Computed values

LAK on r²SCAN geometries gives an O atom (bonded to 1 In, 2 Ga and 1 Zn; 3.63 Å from the defect) at interstitial H (charge +1; as a hydroxyl; nearest metals Ga at 2.3 Å, Zn at 2.6 Å, Zn at 2.7 Å, Ga at 2.9 Å and In at 3.1 Å) in low-density amorphous InGaZnO$_4$ (5.53 g/cm³) (remark: such values missed their lab check; a learned potential made the glass) a quadrupole coupling C_Q of ¹⁷O of -2.78 MHz.